Simulation summary

- W on Ga's site with added H near the interface of amorphous SiO2 on amorphous InGaZnO4 (model 2), 6.8 Å into the amorphous InGaZnO4 from interface 1: HSE06 (remark: one site in one model; includes a wider rearrangement of the stack; an unsure charge correction; not checked against measurements) passivation reaction energy referenced to H2 molecules, with the Fermi level at mid-gap of amorphous InGaZnO4 (negative = exothermic) -1.71 eV
- V_N + H near the Al2O3/GaN(0001) interface, 4.1 Å deep in GaN, interface 1, Ga-face (0001) GaN/Al2O3: HISS (remark: one site in one model; the passivant doesn't stay bonded at the defect; not checked against measurements) energy change upon passivation, with atoms supplied by or released as H2 molecules and the Fermi energy at the center of the GaN bandgap (negative when exothermic) -0.01 eV
- regular Si–Si bond with 2 extra H near the interface of SiO2 on Si0.75Ge0.25(001) strained to the silicon lattice, d_int = 1.5 Å (in Si0.75Ge0.25, from interface #1): HSE06 (remark: one site in one model; includes a wider rearrangement of the stack; its depth differs with its charge; not checked against measurements) energy change upon passivation, with atoms supplied by or released as H2 molecules and the Fermi energy at the center of the Si0.75Ge0.25 bandgap (negative when exothermic) 0.63 eV